Crystal, Symmetry, Functional, Volume [Å³ per atom]
Mo4S5Se2Te, "Pm, No. 6", r2SCAN+D3(BJ)-ATM+SOC, 19.9
MgBe3C4N8, "I222, No. 23", r²SCAN, 10.4